According to r2SCAN+D3(BJ)-ATM, an oxygen atom occupying a nitrogen lattice site (ON) (site 3 of 3) in C3N3NbTi5 [P3m1, No. 156] (site fraction 1/12) has a density of states within about 0.4 eV of the Fermi level of 0.325 states/eV per atom. At the r2SCAN+rVV10 level, BSc6Se5 [C2/m, No. 12] shows a density of states within about 0.4 eV of the Fermi level of 0.424 states/eV per atom. According to DFT-r2SCAN, a neutral calcium monovacancy (VCa) in intermetallic CaAg5 [F-43m, No. 216] (24 atoms/cell) (remark: doubtful) has a density of states within about 0.4 eV of the Fermi level of 0.294 states/eV per atom. According to BEEF-vdW, Se substituting for Cl (site 1 of 3) in Ru2Cl5Br [Amm2] (1 in 20) has a density of states within about 0.4 eV of the Fermi level of 0.734 states/eV per atom. According to DFT-r2SCAN, Pd4AlGaS6 [P1] has a density of states within about 0.4 eV of the Fermi level of 0.292 states/eV per atom and an energy of mixing from Pd2GaS3 and Pd2AlS3 in the Cm structure of 0.634 meV/atom. According to HSE12s, titanium gallium carbide (Ti6Ga2C) [P-62m, No. 189] has a density of states within about 0.4 eV of the Fermi level of 0.486 states/eV per atom. According to LAK, yttrium gallium germanide (YGaGe) [P3m1, No. 156] has a density of states within about 0.4 eV of the Fermi level of 0.174 states/eV per atom. According to DFT-PBEsol, a zinc atom occupying a magnesium lattice site (ZnMg) in intermetallic MgSc2Ni [P4/mmm, No. 123] (site fraction 1/8) has a density of states within about 0.4 eV of the Fermi level of 0.805 states/eV per atom.